First-principles data

Formula; Case; Theory; Remark; Lower bound on log₁₀(r_Cu(111)/r_Si3N4) for hydroxylated Si3N4 at 150 °C; Lower bound on log₁₀(r_Cu(111)/r_Si3N4) for hydroxylated Si3N4 at 250 °C; Lower bound on log₁₀(r_Cu(111)/r_Si3N4) for hydroxylated Si3N4 at 350 °C; Upper end of the estimated range of log10 of the Cu(111) versus hydroxylated Si3N4 uptake-rate ratio at 150 °C; Upper end of the estimated range of log10 of the Cu(111) versus hydroxylated Si3N4 uptake-rate ratio at 250 °C; Upper end of the estimated range of log10 of the Cu(111) versus hydroxylated Si3N4 uptake-rate ratio at 350 °C
pristine Cu(111) against a β-Si3N4(0001) surface carrying 6.0 OH and 6.0 NH groups per nm²; initial uptake of bis(cyclopentadienyl)dimethylhafnium with no inhibitor, precursor pressure at the surface 10 Pa; transition-state theory on optB88-vdW//r2SCAN+rVV10 (no better than guessing on published processes); "r2SCAN+rVV10 missed its lab check on sticking probabilities; first steps on ideal surfaces, not a film's selectivity; the limits are for a further step that takes 1 s or no time; the slab has a lower form; this approach missed its lab check on selectivity; uptake on Cu(111) may be too high"; -8.3; -6.5; -5.2; -4.4; -3.6; -3.0